First-principles data

With PBE+D3(BJ), we obtain for MgAl2SnO6 [P-3m1] (-3% biaxial strain in the (0001) plane) a strain normal to the (0001) plane of 3.678 %.

Calculations on chalcopyrite AgGaS2 [I-42d] (+3% biaxial strain in the (001) plane) with PET-OMat-S (machine-learned potential) yield a lowest optical phonon at the zone centre (negative if imaginary) of 37.45 cm⁻¹.

Calculations on monoclinic TiVGe₂Si₂ [No. 5] with optB88-vdW yield a computed band gap of 0.0 eV.

Calculations on orthorhombic In₂ClI [No. 38] with HSE06@PBE yield a computed band gap of 1.4 eV.

With PBE, we obtain for Li2RhPtGa4 [R-3m] (+2% biaxial strain in the (0001) plane, other dimensions held) a mean distance to the nearest neighbour of 2.642 Å, a shortest distance from Rh to its first shell of neighbours of 2.621 Å and a longest distance from Rh to its first shell of neighbours of 2.692 Å.

With PBEsol, we obtain for a 2D sheet of MoS₂ (molybdenum(IV) sulfide) (in-plane strain: +0.8%, biaxial) an ionization energy of 6.0 eV.

Calculations on rhombohedral GaAlAsSb [No. 160] (-1.5% equibiaxial strain in (0001)) with PBEsol yield a volume of 25 Å³/atom.

With r²SCAN+D3(BJ), we obtain for monoclinic Sn₄Se₅S₃ [No. 8] (remark: doubtful) a hole mass (harmonic mean over directions) of 0.671 m_e.